Compound, Case, Functional, Remark, Result
bare Pnma-NiSi(010) (shortest cell edge along b), "surface Ni atom (bonded to H and 5 Si, and to Si of the adsorbate; 0.2 Å above the adsorbate-free surface's top heavy atom) beside reacted SiH3Cl (split into SiH3 (on Ni and Si) and Cl (on Si)), adsorption density 0.89 nm⁻²", r2SCAN on r2SCAN+rVV10 geometries, "the thin slab distorts; the surface is metastable, as it has a lower form; other products may be lower", "Ni Bader charge (ground state) -0.20 e; net Bader charge of the core-ionized nickel atom, core-hole charge included 0.12 e"
bare (110) face of NiAl, "surface Ni atom (bonded to 6 Al and 4 Ni, and to W of the adsorbate; 0.2 Å below the adsorbate-free surface's top heavy atom) beside intact adsorbed WCl5, adsorption density 1.08 nm⁻²", r2SCAN on r2SCAN+rVV10 geometries, -, Ni Bader charge (ground state) -2.06 e; ground-state spin moment localized on Ni 0.11 μ_B